Computed values

[LDA] Mo2RuIr5Al4 (space group I4/mmm): density of states within about 0.4 eV of the Fermi level = 0.328 states/eV per atom
[r²SCAN] cubic Sc4Sb3Se (space group Pm-3m): density of states within about 0.2 eV of the Fermi level = 0.290 states/eV per atom
[r²SCAN] rhombohedral B7NP6 (space group R3): mean electron effective mass = 0.32 m_e
[r²SCAN] 4H-SiC (space group P6_3mc), +0.8% uniaxial strain along [11-20]: energy relative to the unstrained cell = 1.000 meV/atom, uniaxial stress, positive in tension = 3.938 GPa
[HSE] hexagonal Zn5Sr (space group P6/mmm): formation energy = -0.19 eV/atom
[HSE] orthorhombic MgCu2SiS2Te2 (space group Fmm2): density = 4.493 g/cm³, mean distance to the nearest neighbour = 2.342 Å, lattice constant a = 8.128 Å, lattice constant b = 8.238 Å, lattice constant c = 11.01 Å, mean distance from S to its 4 nearest neighbours = 2.354 Å
[r²SCAN] rhombohedral NiZn2Ba (space group R-3m): resistivity times mean free path, ρλ (in the basal plane) = 11.17 10⁻¹⁶ Ω m², resistivity times mean free path, ρλ (along c) = 35.88 10⁻¹⁶ Ω m²
[GGA-PBEsol] half-Heusler PbNiHf: shear modulus (Hill average) = 72.35 GPa, Young's modulus (Hill average) = 183.1 GPa, elastic constant C11 = 239.2 GPa, elastic constant C12 = 75.20 GPa, elastic constant C44 = 66.55 GPa